r2SCAN+rVV10 run on hexagonal ordered Cs2Rb0.5Na0.5As [P-6m2, #187] finished: occupation n_5p per Cs atom = 6.0, mean energy of the filled cesium 5p states measured from the valence band edge = -10.02 eV, occupation n_4p per Rb atom = 6.0, mean energy of the filled rubidium 4p states measured from the valence band edge = -12.20 eV, occupation n_4s per As atom = 1.8, mean energy of the filled arsenic 4s states measured from the valence band edge = -8.55 eV
r2SCAN run on tetragonal Ni2RhPt3 [P4/mmm, #123] finished: EFG tensor eigenvalue Vzz for Ni = 3.52 ×10²¹ V/m², Ni quadrupolar asymmetry parameter ηQ = 0.00, size of the Ni NMR quadrupolar coupling CQ = 13.8 MHz, highest nuclear quadrupole resonance frequency of nickel = 6.88 MHz, EFG tensor eigenvalue Vzz for Rh = -2.10 ×10²¹ V/m², Rh quadrupolar asymmetry parameter ηQ = 0.00
r2SCAN run on tetragonal Ba2Cr2OSe2F2 [I4/mmm, #139] finished: plasma frequency = 0.42 eV, RMS Fermi velocity = 1.36 ×10⁵ m/s, ρ0λ product = 425 ×10⁻¹⁶ Ω m², lowest Drude plasma frequency = 0.02 eV, ωp,max = 0.52 eV, electrical resistivity times electron mean free path (ρ·λ) for transport along the best axis = 284 ×10⁻¹⁶ Ω m²
HSE06 run on monoclinic Li2CoAlO4 [C2/m, #12] finished: calculated energy band gap = 4.55 eV
r2SCAN shifted to the HSE06 gap + spin-orbit coupling run on monoclinic K3Bi2InS6 [C2/m, #12] finished: n(589 nm, E ⊥ ab) = 2.79, refractive index n along [100] at λ = 589 nm = 3.25, index of refraction for b-polarized light (589 nm) = 3.25
HSE06 run on orthorhombic AgScSnS4 [Imma, #74] finished: calculated min. direct gap = 0.92 eV, calculated band gap including spin-orbit coupling = 0.91 eV, calculated minimum direct band gap with spin-orbit coupling = 0.92 eV
r2SCAN run on Mg2Pd8Ag [C2/m] finished: volume = 15.3 Å3/atom
r2SCAN+U run on CrSnO4 [I-4m2] finished: Js = 0.32 T, spin polarization at EF = 100 %